DFT results

At the DFT-r2SCAN level, Ti3Al (space group I4/mmm) shows a closest Ti–Al contact distance of 2.80 Å and a shortest Ti–Ti bond length of 2.80 Å.
At the r2SCAN+rVV10 level, As1 Ga1 S3 Se1 (space group P1) shows a closest As–S contact distance of 2.18 Å, a closest Ga–S contact distance of 2.29 Å and a closest As–Se contact distance of 2.33 Å.
According to r2SCAN+U, Cu2Mn3Cr(PO4)6 (space group P1) has a closest P–O contact distance of 1.49 Å, a closest Mn–O contact distance of 1.83 Å, a closest Cr–O contact distance of 1.91 Å and a closest Cu–O contact distance of 1.96 Å.
According to DFT-r2SCAN, Ba1 N2 Ta1 (space group Cmce) has a closest Ta–N contact distance of 1.95 Å and a closest Ba–N contact distance of 2.71 Å.
At the r2SCAN+rVV10 level, CsCuCm2S4 (space group Cmcm) shows a closest Cu–S contact distance of 2.33 Å, a dNN(Cm–S) of 2.74 Å and a closest Cs–S contact distance of 3.35 Å.
According to DFT-r2SCAN, Na2 P2 Si1 (space group Ibam) has a closest Si–P contact distance of 2.26 Å and a closest Na–P contact distance of 2.89 Å.
According to DFT-r2SCAN, hurlbutite (CaBe2(PO4)2) has a closest P–O contact distance of 1.51 Å, a closest Be–O contact distance of 1.59 Å and a closest Ca–O contact distance of 2.41 Å.
According to DFT-r2SCAN, F6 Li3 Rh1 (space group R-3) has a closest Li–F contact distance of 1.92 Å and a closest Rh–F contact distance of 1.97 Å.
At the r2SCAN+rVV10 level, C4H14I6N2Pb (space group P21/c) shows a closest N–H contact distance of 1.03 Å, a closest H–C contact distance of 1.09 Å, a closest C–I contact distance of 2.15 Å, a closest H–I contact distance of 2.53 Å and a closest Pb–I contact distance of 3.19 Å.
At the DFT-r2SCAN level, K6CdO4 (space group P63mc) shows a closest Cd–O contact distance of 2.20 Å and a closest K–O contact distance of 2.68 Å.
According to DFT-r2SCAN, La2 Y3 (space group Pnma) has a closest La–Y contact distance of 3.39 Å, a shortest Y–Y bond length of 3.53 Å and a shortest La–La bond length of 3.64 Å.
According to DFT-r2SCAN, B3 Fe1 Mn1 (space group Cmcm) has a shortest B–B bond length of 1.73 Å, a closest Fe–B contact distance of 2.11 Å and a closest Mn–B contact distance of 2.26 Å.
At the DFT-r2SCAN level, V12ZnGa3 (space group Pmmm) shows a shortest V–V bond length of 2.35 Å, a closest V–Ga contact distance of 2.65 Å and a closest V–Zn contact distance of 2.65 Å.
According to DFT-r2SCAN, MgNb2Rh3Sb3 (space group Cc) has a closest Nb–Rh contact distance of 2.57 Å, a closest Rh–Sb contact distance of 2.63 Å and a closest Mg–Rh contact distance of 2.75 Å.
According to DFT-r2SCAN, In1 La2 Rh5 Si2 (space group P4/mbm) has a closest Rh–Si contact distance of 2.41 Å, a closest La–Si contact distance of 2.89 Å and a closest Rh–In contact distance of 2.95 Å.
At the DFT-r2SCAN level, Al2 Mg1 Rh4 Y1 (space group P4/mmm) shows a closest Mg–Rh contact distance of 2.65 Å, a closest Rh–Al contact distance of 2.65 Å and a closest Y–Rh contact distance of 2.75 Å.
According to DFT-r2SCAN, Na4AuPu3S8 (space group C2/m) has a closest Au–S contact distance of 2.53 Å, a closest Na–S contact distance of 2.68 Å and a closest Pu–S contact distance of 2.72 Å.
According to DFT-r2SCAN, HgCd4F10 (space group R-3m) has a closest Cd–F contact distance of 2.32 Å and a closest Hg–F contact distance of 2.37 Å.
According to DFT-r2SCAN, Ba1 In2 Ni1 Pt1 (space group P4/nmm) has a closest Ni–In contact distance of 2.59 Å, a closest Pt–In contact distance of 2.76 Å and a closest Ba–Ni contact distance of 3.44 Å.
At the r2SCAN+U level, Li2WF6 (space group P42/mnm) shows a closest W–F contact distance of 1.96 Å and a closest Li–F contact distance of 2.02 Å.
At the DFT-r2SCAN level, Y4NpS5 (space group I4/mmm) shows a closest Y–S contact distance of 2.73 Å and a closest Np–S contact distance of 2.78 Å.
At the r2SCAN+U+rVV10 level, HgWCl4 (space group P-1) shows a closest W–Cl contact distance of 2.44 Å and a closest Hg–Cl contact distance of 2.53 Å.
According to DFT-r2SCAN, Cr1 Ge1 Mn1 Rh1 (space group F-43m) has a closest Cr–Ge contact distance of 2.61 Å, a closest Cr–Mn contact distance of 2.61 Å and a closest Mn–Rh contact distance of 2.61 Å.
At the DFT-r2SCAN level, Al4 Ir1 Pd1 Sc2 (space group Amm2) shows a closest Ir–Al contact distance of 2.51 Å, a closest Pd–Al contact distance of 2.52 Å, a closest Sc–Ir contact distance of 2.72 Å and a closest Sc–Pd contact distance of 2.72 Å.
At the r2SCAN+U level, F7 Pu1 Zr1 (space group P21) shows a closest Zr–F contact distance of 2.00 Å and a closest Pu–F contact distance of 2.28 Å.
At the DFT-r2SCAN level, As2 Co1 Ti5 (space group I4/mcm) shows a shortest Co–Co bond length of 2.52 Å, a shortest Ti–Ti bond length of 2.52 Å, a closest Ti–Co contact distance of 2.54 Å and a closest Ti–As contact distance of 2.57 Å.
According to DFT-r2SCAN, Ca2 Cs3 F7 (space group I4/mmm) has a closest Ca–F contact distance of 2.24 Å and a closest Cs–F contact distance of 2.97 Å.
According to DFT-r2SCAN, Ca1 Mo6 S4 Se4 (space group P1) has a closest Mo–S contact distance of 2.38 Å, a closest Mo–Se contact distance of 2.55 Å and a closest Ca–S contact distance of 2.77 Å.
At the DFT-r2SCAN level, Ca2 In1 Rh5 Si2 (space group P4/mbm) shows a closest Rh–Si contact distance of 2.36 Å, a closest Rh–In contact distance of 2.82 Å and a closest Ca–Si contact distance of 2.85 Å.
According to r2SCAN+U, LiMnCr2F8 (space group Cmm2) has a closest Cr–F contact distance of 1.90 Å, a closest Li–F contact distance of 2.07 Å and a closest Mn–F contact distance of 2.10 Å.
According to r2SCAN+U, Li6Cr2O7 (space group P-1) has a closest Cr–O contact distance of 1.79 Å and a closest Li–O contact distance of 1.93 Å.
According to DFT-r2SCAN, Hg1 O6 Se2 Sr1 (space group R-3) has a closest Se–O contact distance of 1.71 Å, a closest Hg–O contact distance of 2.43 Å and a closest Sr–O contact distance of 2.59 Å.